Simulation summary

[transition-state theory on optB88-vdW//r2SCAN+rVV10 (no better than guessing on published processes)] clean TiN(100) vs. amorphous Si3N4 (4.3 NH2/nm², 4.3 NH/nm²), initial uptake of TiCl4 after the inhibitor acetic acid (100 Pa; a layer with a one-molecule gap in each cell wherever it stays), precursor pressure of 10 Pa (remark: r2SCAN+rVV10 missed its lab check on sticking probabilities; first steps on ideal surfaces, not a film's selectivity; one patch of a glass that a learned potential made; the limits are for a further step that takes 1 s or no time; the slab has a lower form; this approach missed its lab check on selectivity; uptake on TiN(100) is rough): lower end of the estimated range of log10 of the TiN(100) versus Si3N4 uptake-rate ratio at 150 °C = 0.0, lower end of the estimated range of log10 of the TiN(100) versus Si3N4 uptake-rate ratio at 250 °C = -5.9, lower end of the estimated range of log10 of the TiN(100) versus Si3N4 uptake-rate ratio at 350 °C = -4.8, log10(r_TiN(100)/r_Si3N4) upper bound (150 °C) = 2.3, log10(r_TiN(100)/r_Si3N4) upper bound (250 °C) = 2.7, log10(r_TiN(100)/r_Si3N4) upper bound (350 °C) = 2.9